{"compound": "Fe3OF5", "space_group": "No. 1", "method": "HSE06", "largest magnitude of the magnetisation integrated over one Fe-centred atomic sphere [μB]": 3.92, "largest magnitude of the magnetisation integrated over one O-centred atomic sphere [μB]": 0.20}
{"compound": "NaMn7O12", "space_group": "No. 204", "method": "r2SCAN+U", "average Bader volume of Na [Å^3]": 7.8, "average Bader volume of Mn [Å^3]": 7.7, "average Bader volume of O [Å^3]": 11.2}
{"compound": "Fe7Ir", "space_group": "P4/mmm", "system": "193Ir Mössbauer spectrum", "method": "r2SCAN", "δ(Ir) relative to metallic Ir [mm/s]": 0.88}
{"compound": "ZrGeF6", "space_group": "No. 225", "method": "r2SCAN", "average Bader volume of Zr [Å^3]": 9.9, "average Bader volume of Ge [Å^3]": 14.5, "average Bader volume of F [Å^3]": 17.3}
{"compound": "Ca2LaGe4", "space_group": "No. 71", "method": "r2SCAN", "average Bader volume of Ca [Å^3]": 14.9, "average Bader volume of La [Å^3]": 24.3, "average Bader volume of Ge [Å^3]": 28.8}
{"compound": "La12ZrIn3", "space_group": "No. 123", "method": "r2SCAN", "on-site magnetic moment m_Zr [μB]": -0.06}
{"compound": "Sc2Cu2Sn", "space_group": "No. 127", "method": "r2SCAN", "EFG V_zz (Sc) [×10²¹ V/m²]": -3.23, "asymmetry parameter of the electric field gradient at Sc": 0.44, "size of the Sc NMR quadrupolar coupling C_Q [MHz]": 17.2, "highest pure quadrupole resonance frequency of scandium [MHz]": 3.60, "EFG V_zz (Cu) [×10²¹ V/m²]": -3.04, "asymmetry parameter of the electric field gradient at Cu": 0.47}
{"compound": "SrP8N14", "space_group": "Cmcm", "method": "r2SCAN shifted to the HSE06 gap", "long-wavelength index of refraction": 1.95, "ε_∞": 3.80, "optical constant n at 589 nm": 1.98, "optical birefringence (λ → ∞)": 0.027, "birefringence at a wavelength of 589 nm": 0.029, "ν_d": 48}
{"compound": "Sc2AuAl3", "space_group": "No. 166", "method": "r2SCAN", "on-site magnetic moment m_Sc [μB]": 0.16}
{"compound": "LaYGa6", "space_group": "No. 187", "method": "r2SCAN", "ε_2^inter(0.5 eV)": 48, "ε_2^inter(0.75 eV)": 38, "ε_2^inter(1 eV)": 39, "ε_2^inter(1.25 eV)": 42, "ε_2^inter(1.5 eV)": 50, "ε_2^inter(2 eV)": 33}
{"compound": "ScPuF6", "space_group": "No. 225", "method": "r2SCAN+U", "average Bader volume of Sc [Å^3]": 8.2, "average Bader volume of Pu [Å^3]": 19.7, "average Bader volume of F [Å^3]": 17.6}
{"compound": "ScB2C", "space_group": "Pbam", "method": "r2SCAN", "unscreened Drude plasma frequency ħω_p [eV]": 4.12, "lowest unscreened intraband plasma energy over electric-field directions [eV]": 3.30, "lowest-energy plasmon [eV]": 18.44, "solar energy absorption of an opaque layer [%]": 53, "T_vis of a 10 nm film [%]": 48, "energy width ΔE of the hyperbolic window [eV]": 0.00}